DFT results

We ran ωB97M-V//ωB97X-D3(BJ) on gaseous MoHF2 (name: difluorohydridomolybdenum) and found that its Mo 4d share of the extra electron's orbital in the relaxed anion is 77 %, its F 2p share of the extra electron's orbital in the relaxed anion is 14 %, its Mo 5s share of the extra electron's orbital in the relaxed anion is 5 % and its root-mean-square radius of the extra electron's orbital in the relaxed anion is 1.4 Å.
We ran ωB97M-V//ωB97X-D3(BJ) on gaseous MoH4 (name: molybdenum tetrahydride) and found that its Mo 4d share of the extra electron's orbital in the relaxed anion is 64 %, its H 1s share of the extra electron's orbital in the relaxed anion is 30 %, its share of the extra electron's orbital in the relaxed anion that lies outside the free atoms' occupied shells is 6 % and its root-mean-square radius of the extra electron's orbital in the relaxed anion is 1.7 Å.
When gaseous Mo(O)HCl (name: chlorohydridooxomolybdenum) is calculated with ωB97M-V//ωB97X-D3(BJ), the Mo 4d share of the extra electron's orbital in the relaxed anion is 71 %, the Mo 5s share of the extra electron's orbital in the relaxed anion is 24 % and the root-mean-square radius of the extra electron's orbital in the relaxed anion is 1.6 Å.
When gaseous MoCl3(NEt2) (name: trichloro(diethylamido)molybdenum) is calculated with ωB97M-V//ωB97X-D3(BJ), the Mo 4d share of the extra electron's orbital in the relaxed anion is 70 %, the Cl 3p share of the extra electron's orbital in the relaxed anion is 25 %, the share of the extra electron's orbital in the relaxed anion that lies outside the free atoms' occupied shells is 4 % and the root-mean-square radius of the extra electron's orbital in the relaxed anion is 1.7 Å.
When gaseous MoO2(NMe2)2 (name: bis(dimethylamido)dioxomolybdenum) is calculated with ωB97M-V//ωB97X-D3(BJ), the Mo 4d share of the extra electron's orbital in the relaxed anion is 61 %, the O 2p share of the extra electron's orbital in the relaxed anion is 18 %, the N 2p share of the extra electron's orbital in the relaxed anion is 10 % and the root-mean-square radius of the extra electron's orbital in the relaxed anion is 1.7 Å.
We ran ωB97M-V//ωB97X-D3(BJ) on gaseous MoCl3I (name: trichloroiodomolybdenum) and found that its Mo 4d share of the extra electron's orbital in the relaxed anion is 61 %, its Cl 3p share of the extra electron's orbital in the relaxed anion is 19 %, its I 5p share of the extra electron's orbital in the relaxed anion is 16 % and its root-mean-square radius of the extra electron's orbital in the relaxed anion is 1.9 Å.
We ran ωB97M-V//ωB97X-D3(BJ) on gaseous Mo(NtBu)2(NH2) (name: amidobis(tert-butylimido)molybdenum) and found that its Mo 4d share of the extra electron's orbital in the relaxed anion is 66 %, its Mo 5s share of the extra electron's orbital in the relaxed anion is 29 % and its root-mean-square radius of the extra electron's orbital in the relaxed anion is 1.6 Å.
When gaseous MoCp(OH)2 (name: (cyclopentadienyl)dihydroxomolybdenum) is calculated with ωB97M-V//ωB97X-D3(BJ), the Mo 4d share of the extra electron's orbital in the relaxed anion is 70 %, the C 2p share of the extra electron's orbital in the relaxed anion is 14 %, the Mo 5s share of the extra electron's orbital in the relaxed anion is 11 % and the root-mean-square radius of the extra electron's orbital in the relaxed anion is 1.7 Å.
We ran ωB97M-V//ωB97X-D3(BJ) on gaseous MoFCl (name: chlorofluoromolybdenum) and found that its Mo 4d share of the extra electron's orbital in the relaxed anion is 80 %, its Cl 3p share of the extra electron's orbital in the relaxed anion is 10 %, its F 2p share of the extra electron's orbital in the relaxed anion is 8 % and its root-mean-square radius of the extra electron's orbital in the relaxed anion is 1.4 Å.
When gaseous MoO2ClBr (name: bromochlorodioxomolybdenum) is calculated with ωB97M-V//ωB97X-D3(BJ), the Mo 4d share of the extra electron's orbital in the relaxed anion is 60 %, the O 2p share of the extra electron's orbital in the relaxed anion is 17 %, the Br 4p share of the extra electron's orbital in the relaxed anion is 9 %, the Cl 3p share of the extra electron's orbital in the relaxed anion is 8 %, the share of the extra electron's orbital in the relaxed anion that lies outside the free atoms' occupied shells is 5 % and the root-mean-square radius of the extra electron's orbital in the relaxed anion is 1.7 Å.
When gaseous Mo(iPrCp)2H (name: hydridobis(isopropylcyclopentadienyl)molybdenum) is calculated with ωB97M-V//ωB97X-D3(BJ), the Mo 4d share of the extra electron's orbital in the relaxed anion is 76 %, the C 2p share of the extra electron's orbital in the relaxed anion is 15 %, the Mo 5s share of the extra electron's orbital in the relaxed anion is 5 % and the root-mean-square radius of the extra electron's orbital in the relaxed anion is 1.7 Å.
When gaseous Mo(NtBu)H2 (name: (tert-butylimido)dihydridomolybdenum) is calculated with ωB97M-V//ωB97X-D3(BJ), the Mo 4d share of the extra electron's orbital in the relaxed anion is 65 %, the N 2p share of the extra electron's orbital in the relaxed anion is 14 %, the H 1s share of the extra electron's orbital in the relaxed anion is 4 %, the share of the extra electron's orbital in the relaxed anion that lies outside the free atoms' occupied shells is 7 % and the root-mean-square radius of the extra electron's orbital in the relaxed anion is 1.7 Å.